Crystal & System & Theory & Remark & Result \\
\hline
wurtzite AlN & C interstitial defect, charge -2, no free-carrier scattering, averaged over directions & r2SCAN + T-matrix and Boltzmann transport & this method missed its lab check on dopants that give free carriers; the defect's scattering is probably a little low & defect concentration at which κ_latt(300 K) is 10% below its defect-free value 4.6e+18 cm⁻³; defect concentration at which κ_latt(300 K) is 50% below its defect-free value 6.2e+19 cm⁻³ \\
amorphous-phase InGaZnO4 & O atom (bonded to 1 In, 1 Ga and 1 Zn; 2.89 Å from the defect) at interstitial H (charge -1; as H on metal; nearest metals Zn at 1.8 Å, In at 2.0 Å, Ga at 2.8 Å, Ga at 3.1 Å and In at 3.2 Å) & DFT (r2SCAN) & such values missed their lab check; a learned potential made the glass; usually not the lowest form at this charge & ¹⁷O C_Q 4.20 MHz; η_Q 0.79 \\